According to r2SCAN, V2IrC [P63/mmc] has a Vzz at the V nucleus of -0.35 ×10²¹ V/m², a V-site field-gradient asymmetry parameter of 0.00, a magnitude of CQ(V) of 0.441 MHz, a highest NQR transition frequency for V of 0.094 MHz and a Vzz at the C nucleus of 0.03 ×10²¹ V/m².

At the r2SCAN level, CsBiCr2O8 [P-3] shows a Vzz at the Cs nucleus of 1.86 ×10²¹ V/m², a Cs-site field-gradient asymmetry parameter of 0.00, a magnitude of CQ(Cs) of 0.155 MHz, a highest NQR transition frequency for Cs of 0.033 MHz, a Vzz at the Bi nucleus of -4.32 ×10²¹ V/m² and a Bi-site field-gradient asymmetry parameter of 0.00.